Simulation summary

Na5Cu2Ni3O10 (space group C2/m) / r2SCAN+U / ΔE_f: -1.3 eV per atom
RbV2HSe2 (space group P4/mmm) / DFT-r2SCAN / energy above the convex hull of competing phases: -92 meV atom⁻¹
TlBa2O3F (space group P4/nmm) / DFT-r2SCAN / volume per atom: 18 Å3/atom
La2GeI2 (space group P-4m2) / r2SCAN+rVV10 / total magnetic moment per atom: 0.0 μB per atom